Crystal, Case, Method, Remark, Areal density of contacts from the film's K to the electrode's Mo [per nm²], Shortest length of contacts from the film's K to the electrode's Mo [Å], Mean length of contacts from the film's K to the electrode's Mo [Å], Areal density of contacts from the film's K to the electrode's Sr [per nm²], Shortest length of contacts from the film's K to the electrode's Sr [Å], Mean length of contacts from the film's K to the electrode's Sr [Å]
tetragonal KNbO₃(001) film (space group P4mm) between two short-circuited MoO₂-terminated SrMoO₃(001) electrodes, "17 cation planes thick, ending in KO, cubic perovskite SrMoO3 strained to fit the film, abrupt single-domain model, at the interface that the polarization points toward", r²SCAN+rVV10, not checked against measurements, 25.4, 3.43, 3.43, 6.3, 3.88, 3.88